Computed values

compound  space group  case  functional  remark  result
Au<sub>2</sub>AgBi  P-6m2, #187  -  WC  -  calculated energy gap 0.00 eV
Tl<sub>2</sub>SbBi  P4/mmm, #123  in the In<sub>2</sub>SbBi lattice  LAK  doubtful  avg. Fermi velocity v<sub>F</sub> 6.179 10⁵ m/s